Simulation summary

crystal; symmetry; case; functional; remark; result
bare W(110); -; "reaction Hf(MeCp)2Me(OMe) → Hf(MeCp)2(OMe)* + Me* (Hf(MeCp)2Me(OMe) = methoxo(methyl)bis(methylcyclopentadienyl)hafnium) at a full inhibitor layer of 3-hexyne (bound by hexyne → C6H9* + ½ H2; 3.4 per nm²), less one molecule per cell,, 1.48 nm² cell"; rev-vdW-DF2//r²SCAN+rVV10; "not checked against measurements; from a constrained structure, not a true saddle"; "saddle-point energy relative to the isolated reactants 1.37 eV; surface reaction barrier starting from the adsorbed state 2.19 eV; transition-state destabilization by the inhibitor (positive if raised), inhibited minus uninhibited surface at their respective best sites 3.91 eV"
N_S in free-standing monolayer 2H-WS2; -; -; HSE06; not checked against measurements; E_f(q=0), references N2 gas and α-S 2.07 eV
one Na atom on a free-standing octahedral (1T) HfS2 monolayer missing one S atom from the upper face and a nearest S atom from the lower face; -; -; rev-vdW-DF2 on r²SCAN+rVV10 geometries; not checked against measurements; "permeation barrier across the sheet, referenced to the landing site 2.24 eV; out-of-plane migration barrier through the layer, starting at the deepest site 2.31 eV"
amorphous Al2O3 surface with OH at an areal density of 7.2 nm⁻²; -; N atom (bonded to 2 C, and to Al of the surface) of intact adsorbed imidazole, coverage = 0.90/nm2; r²SCAN ΔSCF on r²SCAN+rVV10 geometries; "not checked against measurements; one small patch, and a learned potential made the glass; the surface is metastable, as it has a lower form"; "core-level N 1s binding-energy shift (relative to N bonded to 2 C in gaseous imidazole) 1.15 eV; initial-state part of the N 1s shift (relative to N bonded to 2 C in gaseous imidazole) 2.17 eV; final-state (screening) part of the N 1s shift (relative to N bonded to 2 C in gaseous imidazole) -1.02 eV"
quartz (silicon(IV) oxide); P3221; platinum interstitial defect (Pt_i), +1 charge state, S = 1/2, symmetry close to C2; DD-PBE0 on HSE06 geometries; -; "total net spin on oxygen atoms 0.19 electrons; total net spin on platinum atoms 0.81 electrons; total net spin on silicon atoms 0.00 electrons"
NbCl5 on the 0.25 ML fcc-O (2×2) precovered Ir(111) surface; -; coverage 0.98 per nm², reacted: split into NbCl4 (on Ir and O) and Cl (on Ir), 1 Nb-Cl bond opened; r²SCAN+rVV10; "not checked against measurements; other products may be lower"; reaction energy for chemisorption from the gas, with reaction at the surface (negative = exothermic) -3.50 eV
In-Ga-Zn oxide (amorphous, 10:1:1 metal atomic ratio); -; "13 non-hydroxyl O atoms (those within 4 Å of the defect) at interstitial H (charge -1; as a hydroxyl; nearest metals In at 2.6 Å, Ga at 2.6 Å, Ga at 2.8 Å, In at 2.8 Å and In at 3.1 Å)"; r²SCAN; "not checked against measurements; a learned potential made the glass; it may ionize in a larger cell; metals trap two of the electrons, and in HSE06 such forms are almost never as stable as charge +1; includes a lasting rearrangement of the glass; without the cell's charged background, about 0.2 eV higher per unit of positive charge"; average defect-induced change in the initial-state O 1s binding energy of the same atoms 0.00 eV
Ru_1 on Ag(110); -; -; r²SCAN+rVV10; "this method missed its lab check on barriers; the adatom is metastable, as it's lower once it enters or rearranges the surface"; "lowest hopping diffusion barrier 0.444 eV; hopping diffusion barrier E_hop along the next-easiest direction after the easiest 1.634 eV; Ea for exchange with a surface atom 0.334 eV"
HfO2 on Ga-terminated GaAs(001); -; "Hf atom (bonded to 7 O at 1.99 to 2.83 Å; 2.9 Å into the amorphous HfO2 from the interface) in a stack"; r²SCAN ΔSCF on HSE06 geometries; "atoms' shifts narrowly missed their lab check; one small model of the interface; the frozen core made Hf's shifts 21% too large in test molecules"; Hf 4f binding energy shift relative to the average inside the amorphous HfO2 -0.23 eV
low-density amorphous InGaZnO4 (5.53 g/cm³); -; "O atom (bonded to 1 In, 1 Ga and 1 Zn; 3.79 Å from the defect) at an O vacancy (charge 0; the missing O was bonded to 2 In, 1 Ga and 1 Zn; nearest metals Ga at 1.4 Å, Zn at 1.6 Å, In at 2.5 Å, In at 2.9 Å and Ga at 3.1 Å)"; LAK on r²SCAN geometries; "such values missed their lab check; a learned potential made the glass"; oxygen-17 quadrupolar coupling C_Q 5.55 MHz
polar Pca2₁ phase of Hf0.5Zr0.5O2 with 6.25 cat.% Gd and compensating vacancies on 1.56% of O sites; -; -3% biaxially strained (111) film, disorder represented by a single Hf15Zr15Gd2O63 SQS, concerted polarization flip, polar and spacer layers exchanging roles; r²SCAN+rVV10; -; "mean anion–cation relative displacement 0.569 angstrom; path-averaged effective charge of an anion -1.97 e"
gas-phase abstraction pathway from WF6 + SiCl3 to WF5 + SiCl3F; -; -; PBE0-D3(BJ)//ωB97X-D3(BJ); "the same calculation in ωB97M-V missed its lab check on transition metals' reaction enthalpies; strong spin-orbit coupling is left out"; ΔrH(298 K) -128.5 kJ/mol
Be + Rb system (two neutral atoms in free space); -; lowest potential curve found, separated-atom asymptote set to zero; scalar-relativistic CCSD(T); not checked against measurements; "energy relative to the separated atoms at R = 1.4 Å 11.25 eV; energy relative to the separated atoms at R = 1.5 Å 8.527 eV; energy relative to the separated atoms at R = 1.6 Å 6.654 eV; energy relative to the separated atoms at R = 1.8 Å 4.290 eV; energy relative to the separated atoms at R = 2 Å 2.847 eV; energy relative to the separated atoms at R = 2.2 Å 1.853 eV"
diamond-cubic germanium; -; gold substitutional (Au_Ge), total magnetization (μB): 0 for q = +1, 1 for q = 0; DD-r²SCAN; "the spin is unsure; the carrier changes its orbital on the way; depends on the cell's size; such barriers missed their lab check, and real ones can be far lower"; "ΔEb for hole capture, q = 0 (classical, from potential energy curves along the configuration coordinate) 0.06 eV; Marcus barrier for hole capture in charge state 0 0.02 eV"
bixbyite indium sesquioxide; Ia-3; substitutional chromium impurity at the indium site (Cr_In), 6-coordinate In site, mean In–O bond length 2.19 Å, spin-only moments 1 μB (charge +2) and 2 μB (charge +1); r²SCAN; such energies were too low in their lab check; vertical luminescence energy for conduction-band electron capture, initial defect charge +2 0.29 eV
gas-phase reaction Zr(NHtBu)(NMe2)3 → Zr(NMe2)3 + NHtBu; -; -; a collision-limit estimate on PBE0-D3(BJ); not checked against measurements; "log10 of an upper bound on the high-pressure rate constant in s⁻¹ at 200 °C -22.5; log10 of an upper bound on the high-pressure rate constant in s⁻¹ at 300 °C -15.0; log10 of an upper bound on the high-pressure rate constant in s⁻¹ at 400 °C -9.8"